At the r2SCAN meta-GGA level, InGaPSb (P222_1) (remark: doubtful: the gap is so narrow that the bands may be crossed or inverted) shows a computed band gap E_g of 0.12 eV.